Computed values

Compound & Space group & Theory & Mean atomic volume [Å3/atom] \\
\hline
CsEuN$_3$H$_6$ & C2/c, monoclinic & r2SCAN & 13.8 \\
copper gallium titanium selenide (CuGaTiSe$_3$) & Cmcm, orthorhombic & r2SCAN & 20.4 \\